{"compound": "wurtzite zinc(II) oxide", "space_group": "P63mc, no. 186", "system": "rhenium substitutional on zinc, charge +2, spin 3/2, about Cs symmetry, nucleus: Zn with 4 O at 1.92 to 2.09 Å, 3.06 Å from the atom with the most spin, mean of 2 alike", "method": "DD-PBE0 on HSE06 geometries", "remark": "the isotropic part lacks core polarization", "a_iso(⁶⁷Zn) [MHz]": 7.97, "Zn-67 anisotropic HFCC A_dip (A∥ = A_iso + 2A_dip) [MHz]": 0.21}